{"compound": "orthorhombic ordered Hf0.5Zr0.5O2", "space_group": "Cmmm", "system": "point defect Ti(i)", "method": "r2SCAN with HSE06 band edges", "remark": "a lower state may be missing; less sure for a partly filled d or f shell; an unsure finite-size correction; the host's gap may be too narrow", "(+4/+3) level relative to the valence band maximum [eV]": 2.88, "(+4/+3) level's depth below the conduction band minimum [eV]": 2.42}
{"compound": "an isolated pair of neutral Se and Rb atoms", "system": "lowest electronic state found, classical scattering by the repulsive part of the potential, Se striking Rb at rest, by laboratory energy", "method": "scalar-relativistic r2SCAN", "remark": "not checked against measurements", "elastic stopping cross section at 192 eV [eV Å²]": 449, "elastic stopping cross section at 577 eV [eV Å²]": 807, "elastic stopping cross section at 1924 eV [eV Å²]": 1410, "elastic stopping cross section at 5772 eV [eV Å²]": 2230}
{"compound": "the gas-phase dissociative electron attachment e⁻ + NbF2Cl → NbFCl + F⁻", "method": "PBE0-D3(BJ)//ωB97X-D3(BJ)", "remark": "not checked against measurements", "0 K thermochemical threshold energy [eV]": 2.55}
{"compound": "shorted MIM structure with VN(001) plates and a (001)-oriented P4mm KNbO3 insulator", "system": "17 cation planes thick, ending in KO, rock-salt VN strained to fit the film, abrupt single-domain model, polarity named as it started", "method": "r2SCAN+rVV10", "remark": "not checked against measurements; the film lost most of its polarization as it relaxed; carriers spilled into the film in r2SCAN+rVV10, so barriers and fields reflect a pinned band edge, not the interface; rough, as the potential in the film isn't linear", "E_z in the film (+z along the out-of-plane polarization) [MV/cm]": -0.1}
{"compound": "B adatom overlayer on Ir(111)", "system": "supercell area of 1.03 nm²", "method": "r2SCAN+rVV10//rev-vdW-DF2", "mean reaction energy per adsorbate for forming the adlayer from BH3(g) and H2(g), at 1.0 nm⁻² [eV]": -1.64, "mean reaction energy per adsorbate for forming the adlayer from BH3(g) and H2(g), at 3.9 nm⁻² [eV]": -1.50, "mean reaction energy per adsorbate for forming the adlayer from BH3(g) and H2(g), at 7.8 nm⁻² [eV]": -1.39, "mean reaction energy per adsorbate for forming the adlayer from BH3(g) and H2(g), at 9.7 nm⁻² [eV]": -1.36, "mean reaction energy per adsorbate for forming the adlayer from BH3(g) and H2(g), at 11.6 nm⁻² [eV]": -1.32, "mean reaction energy per adsorbate for forming the adlayer from BH3(g) and H2(g), at 23.3 nm⁻² [eV]": -1.19}
{"compound": "tetragonal titanium trialuminide", "space_group": "I4/mmm", "system": "point defect W(Al), Al 2b site, D0_22 structure", "method": "LAK + defect scattering theory", "remark": "not checked against measurements", "average residual resistivity per at.% over crystal directions, dilute limit [μΩ cm per at.%]": 13.6}
{"compound": "β-ZrF4(100)", "system": "reaction ZrCl4* → Zr vacancy + ZrCl4(g) at a top Zr atom (originally bonded to 6 F), 1.54 nm² cell", "method": "HSE06-D3(BJ)//r2SCAN+rVV10", "remark": "not checked against measurements; a state may be metastable", "E_des(etch product) [eV]": 2.06}
{"compound": "gas-phase dissociation AsH2(tBu) → AsH(tBu) + H", "method": "r2SCAN-D4//ωB97X-D3(BJ)", "remark": "not checked against measurements", "bond strength (BDE, 0 K) [eV]": 3.03}